Computed values

We ran r2SCAN meta-GGA on ZrTi2Si (I4/mmm) and found that its mean atomic volume is 18 A^3/atom. When Cu2FeHf (P-1, No. 2) is calculated with r2SCAN meta-GGA, the mean atomic volume is 14 A^3/atom. When Bi2FeW (P-3m1, No. 164) is calculated with r2SCAN+rVV10, the mean atomic volume is 23 A^3/atom. When ZrScMgYO6 (R3, No. 146) is calculated with r2SCAN meta-GGA, the shear modulus μ is 78 GPa and the Young's modulus E is 200 GPa. When Sr2MnO4 (I4/mmm) (double counting: following, bands: pbesol, kelvin: 600) is calculated with PBEsol+DMFT at 600 K, paramagnetic, the DMFT band gap in the paramagnetic phase is 1.3 eV, the DMFT long-time local moment along one axis in the paramagnetic state, maximum over sites is 2.95 μB and the largest unscreened (instantaneous) local moment along one axis within DMFT is 3.15 μB. We ran r2SCAN meta-GGA on TiWSi (Fddd) and found that its mean atomic volume is 15 A^3/atom. When ScAg2SbO5 (P3, No. 143) is calculated with r2SCAN+rVV10, the ρ is 6.41 g/cm3, the formation energy with respect to competing phases is 38 meV atom⁻¹ and the cohesive energy is 4.83 eV per atom. We ran r2SCAN meta-GGA on GeIrF8 (C2/c) and found that its mean atomic volume is 13 A^3/atom. When ZrYO2N (Ibca, No. 73) is calculated with HSE06 hybrid DFT, the calculated minimum vertical gap between the valence and conduction bands is 3.71 eV and the calculated E_g (with SOC) is 3.38 eV. When CoFe3NbSc (R3m, No. 160) is calculated with revTPSS, the mean atomic volume is 13 A^3/atom. We ran r2SCAN meta-GGA on MnScB4 (Pbam, No. 55) and found that its shear modulus μ is 204 GPa and its Young's modulus E is 468 GPa. We ran r2SCAN+DMFT at 600 K with a fixed double counting, paramagnetic on KFe2Sb2 (Cmmm) (double counting: fixed, bands: r2scan, kelvin: 600) and found that its DMFT gap in the paramagnetic phase is 0.0 eV, its DMFT long-time local moment along one axis in the paramagnetic state, maximum over sites is 1.85 μB and its largest unscreened (instantaneous) local moment along one axis within DMFT is 2.42 μB.